According to r2SCAN+rVV10, thiophene adsorbed on α-cristobalite SiO2(101) with 4.9 single silanols per nm² (undissociated, 0.61 molecules/nm²) has a min. d(H···S), H-bond with surface O-H as the donor of 2.58 Å.